When a dangling bond of Si3≡Si• type near the Si(001)/Al$_2$O$_3$ interface (0.9 Å into the Si from interface 1, the upper (001) face of Si against Al2O3, total charge +1, reaction: Si-H + H on an anion → bare Si + H2) is calculated with HISS (remark: one path at one site in one model; the end was held apart, and is no minimum; the same calculation in HSE06 missed its lab check), the final-state energy E$_{FS}$ measured from the separated neutral dangling bond, gas-phase H$_2$ and hole at the top of the Si valence band is 0.13 eV.